Li₅PS₄F₂ (space group Amm2, No. 38) was studied in r²SCAN, where its electron effective mass me* along the a direction equals 0.42 m_0, its me* along b equals 0.72 m_0 and its c-axis electron effective mass equals 3.6 m_0.

Within r²SCAN, KRhF₄ (space group P2₁/c, No. 14) is found to have a me* along b of 2.6 m_0 and a c-axis electron effective mass of 3.0 m_0.

Cs₃Rb₂PuO₆ (space group C2/m, No. 12) was studied in r²SCAN, where its electron effective mass at 4° from [101] equals 22 m_0, its me* along b equals 29 m_0 and its electron effective mass at 4° from [10−1] equals 34 m_0.

Within r²SCAN, Na₂PtF₆ (space group P321, No. 150) is found to have a c-axis electron effective mass of 22 m_0.

TiVO₄ (space group Pmn2₁, No. 31) was studied in r2SCAN+U, where its electron effective mass me* along the a direction equals 0.96 m_0, its me* along b equals 1.6 m_0 and its c-axis electron effective mass equals 49 m_0.

Cs₅AuO₂(CO₃) (space group Pmm2, No. 25) was studied in r2SCAN+rVV10, where its me* along b equals 0.92 m_0, its electron effective mass me* along the a direction equals 1.1 m_0 and its c-axis electron effective mass equals 3.0 m_0.

C₃H₇ClN₆ (space group C2/m, No. 12) was studied in r2SCAN+rVV10, where its effective electron mass at 19° to the c direction equals 2.6 m_0, its effective electron mass at 19° to the a* axis equals 4.6 m_0 and its me* along b equals 5.5 m_0.

Within r²SCAN, BaSr₂In₆O₁₂ (space group P-6, No. 174) is found to have a mn* parallel to the (001) plane of 0.29 m_0 and a c-axis electron effective mass of 0.25 m_0.

Cs₂KV₃F₁₂ (space group P-1, No. 2) was studied in r2SCAN+U, where its electron effective mass at 14° from [01−1] equals 41 m_0.

Within r²SCAN, AcCmV₂O₈ (space group I-4m2, No. 119) is found to have a mn* parallel to the (001) plane of 1.3 m_0 and a c-axis electron effective mass of 1.0 m_0.

Sr₃Al₃N₅ (space group P-1, No. 2) was studied in r²SCAN, where its electron effective mass at 2° from [111] equals 0.32 m_0, its electron effective mass at 19° from [1−10] equals 0.35 m_0 and its electron effective mass at 6° from [11−1] equals 0.41 m_0.

V3O4F2 (space group P-1) was studied in r2SCAN+U, where its effective electron mass at 8° to the c direction equals 1.5 m_0, its electron effective mass at 15° from [1−10] equals 4.4 m_0 and its electron effective mass at 22° from [110] equals 7.0 m_0.